Simulation summary

| Formula | Space group | Theory | Remark | Result |
|---|---|---|---|---|
| K2NbO3(OH) | Cm, no. 8 | r²SCAN | - | magnetic moment 0.00 μB per atom |
| NaLuOsH6 | F-43m | r2SCAN+rVV10 | - | formation energy -0.57 eV per atom |
| Cd2AsI | I-42d, no. 122 | r2SCAN+rVV10 | - | density-of-states mass of the electrons 0.11 mₑ; electron mass in the lightest direction 0.11 mₑ; electron mass in the heaviest direction 0.13 mₑ; electrons' distance to the next band at their edge 1.70 eV; density-of-states mass of the holes 3.03 mₑ; hole mass in the lightest direction 0.62 mₑ |
| BaMgSe2 | Cmc2_1, no. 36 | r2SCAN+rVV10 | - | theoretical band gap 2.49 eV |
| KLiZn2Bi2 | P-3m1, no. 164 | r²SCAN | - | magnetic moment 0.00 μB per atom |
| LaHI2 | R3m | r2SCAN+rVV10, averaged at 300 K | - | mean hole mass 1.62 mₑ |
| Rh2CuH3 | P-3m1, no. 164 | anisotropic Eliashberg theory in PBEsol | - | superconducting temperature by anisotropic Eliashberg theory 0.4 K |
| NaSc(CN2)2 | P2/m, no. 10 | r2SCAN+rVV10 | without LO-TO splitting | highest zone-center phonon 2082 cm⁻¹ |